Simulation summary

[HSE06 on r2SCAN geometries] amorphous 1:3:6 indium-gallium-zinc oxide, In atom (with a share of the trapped electrons; neighbours O at 2.13, 2.17, 2.27 and 2.36 Å; nearest metal Zn at 2.61 Å; 5.11 Å from the defect) at an O vacancy holding one H (charge -1; as H on metal; the missing O was bonded to 1 Ga and 2 Zn; nearest metals Ga at 1.8 Å, Zn at 1.9 Å, Zn at 2.5 Å, Ga at 2.9 Å and Zn at 3.4 Å) (remark: such values missed their lab check, which had only other elements; a learned potential made the glass; it may ionize in a larger cell; metals trap two of the electrons, and in HSE06 such forms are almost never as stable as charge +1): C_Q(¹¹⁵In) = -370 MHz, EFG asymmetry parameter η = 0.72
[LAK on r2SCAN geometries] amorphous 4:1:1 indium-gallium-zinc oxide, In atom (bonded to 6 O; 3.64 Å from the defect) at an O vacancy holding one H (charge -1; as H on metal; the missing O was bonded to 3 In and 1 Zn; nearest metals In at 1.9 Å, Zn at 2.2 Å, In at 2.3 Å, In at 2.5 Å and Ga at 3.2 Å) (remark: such values missed their lab check, which had only other elements; a learned potential made the glass; it may ionize in a larger cell; metals trap two of the electrons, and in HSE06 such forms are almost never as stable as charge +1): C_Q(¹¹⁵In) = 290 MHz
[HSE06 on r2SCAN geometries] amorphous In-Ga-Zn oxide (In:Ga:Zn = 1:2:1), In atom (bonded to 5 O; 3.00 Å from the defect) at interstitial H (charge +1; as a hydroxyl; nearest metals Ga at 2.3 Å, Ga at 2.6 Å, In at 2.7 Å, Ga at 2.8 Å and In at 3.0 Å) (remark: such values missed their lab check, which had only other elements; a learned potential made the glass): C_Q(¹¹⁵In) = 388 MHz
[HSE06 on r2SCAN geometries] amorphous In-Zn oxide (In:Zn = 5:1), In atom (bonded to 5 O at 2.07 to 2.33 Å), defect-free, quenched sample 7 (remark: such values missed their lab check, which had only other elements; a learned potential made the glass): C_Q(¹¹⁵In) = 173 MHz
[r2SCAN meta-GGA] amorphous In-Ga-Zn oxide (In:Ga:Zn = 2:1:3), In atom (bonded to 6 O; to 5 O without the defect; 2.94 Å from the defect) at interstitial H (charge -1; as a hydroxyl; nearest metals Zn at 2.5 Å, Ga at 2.7 Å, Zn at 2.7 Å, In at 2.9 Å and In at 2.9 Å) (remark: such values missed their lab check, which had only other elements; a learned potential made the glass; it may ionize in a larger cell; metals trap two of the electrons, and in HSE06 such forms are almost never as stable as charge +1; includes a lasting rearrangement of the glass; the sign means little, as η is near 1): C_Q(¹¹⁵In) = -93 MHz, EFG asymmetry parameter η = 0.98
[r2SCAN meta-GGA] amorphous indium-gallium oxide (3:1 In:Ga), In atom (bonded to 5 O at 2.11 to 2.19 Å), quenched, defect-free, sample ID 6 (remark: such values missed their lab check, which had only other elements; a learned potential made the glass): C_Q(¹¹⁵In) = 258 MHz, EFG asymmetry parameter η = 0.49
[HSE06 on r2SCAN geometries] amorphous In-Ga oxide (In:Ga = 2:1), In atom (bonded to 6 O; 2.54 Å from the defect) at interstitial H (charge +1; as a hydroxyl; nearest metals In at 2.5 Å, In at 2.5 Å, In at 2.6 Å, In at 2.9 Å and Ga at 3.0 Å) (remark: such values missed their lab check, which had only other elements; a learned potential made the glass): C_Q(¹¹⁵In) = -167 MHz
[LAK on r2SCAN geometries] amorphous 10:1:1 indium-gallium-zinc oxide, In atom (neighbours O at 2.05, 2.06, 2.11, 2.15 and 2.30 Å; nearest metal In at 3.30 Å; 3.4 Å from the defect) at interstitial H (charge +1; as a hydroxyl; nearest metals Ga at 2.4 Å, In at 2.6 Å, In at 2.8 Å, In at 2.9 Å and Zn at 3.2 Å) (remark: such values missed their lab check, which had only other elements; a learned potential made the glass; includes a lasting rearrangement of the glass; the sign means little, as η is near 1): C_Q(¹¹⁵In) = 241 MHz, EFG asymmetry parameter η = 0.99
[r2SCAN meta-GGA] amorphous 3:1:1 indium-gallium-zinc oxide, In atom (bonded to 4 O; to 5 O without the defect; 2.46 Å from the defect) at an O vacancy holding two H (charge +2; as one H on metal and a hydroxyl; the missing O was bonded to 4 In; nearest metals In at 2.1 Å, In at 2.5 Å, In at 2.6 Å, In at 3.1 Å and In at 3.7 Å) (remark: such values missed their lab check, which had only other elements; a learned potential made the glass): C_Q(¹¹⁵In) = -279 MHz, EFG asymmetry parameter η = 0.83
[HSE06 on r2SCAN geometries] amorphous indium-zinc oxide (2:1 In:Zn), In atom (bonded to 5 O; 3.34 Å from the defect) at an O vacancy holding one H (charge +1; as H on metal; the missing O was bonded to 3 In; nearest metals In at 1.7 Å, In at 2.0 Å, In at 3.3 Å, Zn at 3.5 Å and In at 3.6 Å) (remark: such values missed their lab check, which had only other elements; a learned potential made the glass; includes a lasting rearrangement of the glass): C_Q(¹¹⁵In) = -227 MHz
[r2SCAN meta-GGA] amorphous 5:1:3 indium-gallium-zinc oxide, In atom (bonded to 6 O at 2.12 to 2.36 Å), quenched, defect-free, sample ID 5 (remark: such values missed their lab check, which had only other elements; a learned potential made the glass): C_Q(¹¹⁵In) = 113 MHz, EFG asymmetry parameter η = 0.52
[LAK on r2SCAN geometries] amorphous In-Ga oxide (In:Ga = 1:2), In atom (with a share of the trapped electrons; neighbours O at 2.13, 2.16, 2.16 and 2.17 Å; nearest metal In at 3.06 Å; 2.77 Å from the defect) at interstitial H (charge -1; as a hydroxyl; nearest metals Ga at 2.4 Å, In at 2.8 Å, Ga at 2.9 Å, Ga at 3.1 Å and Ga at 3.4 Å) (remark: such values missed their lab check, which had only other elements; a learned potential made the glass; metals trap two of the electrons, and in HSE06 such forms are almost never as stable as charge +1; the sign means little, as η is near 1): C_Q(¹¹⁵In) = 152 MHz, EFG asymmetry parameter η = 0.88